DFT results

Pt3PdSe8 in R-3m by r2SCAN+D3(BJ) => volume per atom 22.4 Å³ per atom
NpSb in P4/mmm by PBEsol+SOC => DOS near E_F (about ±0.2 eV) 1.882 states/eV per atom, largest single-site spin moment (m_max) 3.721 Bohr magnetons, maximum on-site orbital magnetic moment (absolute value) 3.315 Bohr magnetons; vs experiment: NpSb (NaCl type, Fm-3m): ordered moment = 2.5 μB (for Np)
hexagonal perovskite BaNiO3, biaxial ε_∥ = +1%, (0001) plane by LDA => computed smallest valence-to-conduction band gap at the same k-point 1.135 eV
Cs2LiNF6 in Fm-3m, at 3 GPa by HSE => computed energy band gap 4.12 eV
Ga5AlAs4Sb2 in P3m1, +2.4% biaxial strain in the (0001) plane by PET-OMat-S (machine-learned potential) => volume per atom 26.8 Å³ per atom
Sc2IrCo in P4/mmm by N12 => volume per atom 15.5 Å³ per atom
Co2Pt2Ni3 in C2/m by GGA-PBEsol => net magnetization 0.90 μB per atom
TlPbCl3 in Pnma by SCAN+rVV10 (remark: doubtful: it includes the strain energy of another functional's geometry) => formation energy from the elements -1.28 eV atom⁻¹